DFT results

r²SCAN+rVV10 predicts that a Si dangling bond (backed by two Si and one Ge, a model of the Pb1 centre) near the interface of SiO₂ on Si₀.₇₅Ge₀.₂₅(001) with the in-plane lattice parameter of the Si₀.₇₅Ge₀.₂₅ fixed to that of Si (1.0 Å into the Si0.75Ge0.25 from interface 1, total charge 0, reaction: Si-F + H2O → Si-OH + HF) (remark: one path at one site in one model; a higher saddle may be missing; not checked against measurements) has an energy of the transition state relative to the neutral passivated site alone and H2O in the gas of 0.97 eV.
rev-vdW-DF2//r²SCAN+rVV10 predicts that the etch step CHF3(g) → CHF (on 1 N) + 2 F (each on 1 Si), with the surface's Si-N parted, and Si-N and Si-N formed (CHF3 breaking its C-F bond) on bare β-Si₃N₄(0001) slab (in-plane cell area of 1.50 nm²) (remark: not checked against measurements; the surface is metastable, as it has a lower form) has an activation barrier (from the start of the path) of 0.14 eV, a transition-state energy (relative to the separated reactants) of -0.61 eV and a reverse barrier of 4.77 eV.